Computed values

L12 Al3Lu(111) under a thin melt-quenched SiO2 layer, 40 atoms/nm² layer, averaged over 2 samples, 120 Å² surface cell / DFT-r2SCAN (remark: a learned potential made the layer) / average interfacial Al-O bond length (added atoms to substrate) 1.83 Å / average interfacial Al-Si bond length (added atoms to substrate) 2.66 Å / average interfacial Lu-O bond length (added atoms to substrate) 2.25 Å / average interfacial Lu-Si bond length (added atoms to substrate) 2.92 Å
adsorbed AlI on NiAl(110) (mixed Al/Ni termination, Cl precoverage 7.5 nm⁻²), supercell area of 0.94 nm² / rev-vdW-DF2 / smallest bond length between Al of the adsorbate and Ni of the surface 2.34 Å / shortest aluminum-aluminum bond from adsorbate to surface 3.09 Å / r(Al–I) within the adsorbate 2.52 Å
SiHF(ads) → SiH(ads) + F(ads) on Si-terminated IrSi(011) (axes b < a < c) / optB88-vdW//rev-vdW-DF2 (remark: not checked against measurements) / reaction energy for separately adsorbed reactants and products 0.04 eV
reaction Rh(acac)3(g) + 9 HCOOH(g) → Rh(s) + 24 CO(g) + 39/2 H2(g), acac: acetylacetonate / r2SCAN+rVV10//rev-vdW-DF2 (remark: this method missed its lab check, putting depositions too far uphill) / ΔE<sub>elec</sub> of reaction 34.77 eV / reaction free energy at 200 °C with each gas at 1 bar 7.00 eV / reaction free energy at 300 °C with each gas at 1 bar 2.32 eV / reaction free energy at 400 °C with each gas at 1 bar -2.38 eV
gas-phase reaction SbH2(NiPr2) → SbH + HNiPr2 / transition-state theory on CCSD(T)//PBE0-D3(BJ) (remark: not checked against measurements; the products need a change of spin) / log10 k∞ (s⁻¹) at 200 °C -4.3 / log10 k∞ (s⁻¹) at 300 °C -1.2 / log10 k∞ (s⁻¹) at 400 °C 0.9
surface reaction pentane-2,4-dionate(a) → CH<sub>3</sub>CCHC(CH<sub>3</sub>)O(a) + O(a) over Al/Co-terminated CoAl(110), acac: acetylacetonate / optB88-vdW//rev-vdW-DF2 (remark: the same calculation in rev-vdW-DF2 missed its lab check) / activation barrier relative to the adsorbed reactant 0.45 eV
low-density amorphous structure of InGaZnO<sub>4</sub> at 5.53 grams per cubic centimetre, In atom (with a share of the trapped electrons; neighbours O at 2.07, 2.28, 2.29 and 2.37 Å; nearest metal Zn at 2.73 Å; 2.83 Å from the defect) at interstitial H (charge -1; as a hydroxyl; nearest metals Zn at 2.4 Å, Ga at 2.4 Å, Ga at 2.5 Å, Ga at 2.6 Å and In at 2.7 Å) / LAK on r2SCAN geometries (remark: such values missed their lab check, which had only other elements; a learned potential made the glass; metals trap two of the electrons, and in HSE06 such forms are almost never as stable as charge +1; includes a lasting rearrangement of the glass) / ¹¹⁵In quadrupolar coupling constant C_Q -343 MHz / quadrupolar asymmetry parameter η<sub>Q</sub> 0.20
bare Co(0001), C atom (bonded to H and 2 C, and to Co of the surface; C-C 1.43 to 1.44 Å, C-surface Co 2.39 Å) of intact adsorbed aniline, coverage 1.19 per nm² / r2SCAN ΔSCF on r2SCAN+rVV10 geometries (remark: not checked against measurements) / E<sub>B</sub>(C 1s) + φ(adsorbate-free surface) − E<sub>B</sub>(C 1s of aniline gas, site bonded to H and 2 C with heavy atoms at 1.39 and 1.39 Å) -0.30 eV / initial-state part of the C 1s shift (relative to C bonded to H and 2 C in gaseous aniline, 1.39 and 1.39 Å from its heavy neighbours, after adding the adsorbate-free surface's work function) 2.70 eV / final-state (screening) part of the C 1s shift (relative to C bonded to H and 2 C in gaseous aniline, 1.39 and 1.39 Å from its heavy neighbours, after adding the adsorbate-free surface's work function) -3.00 eV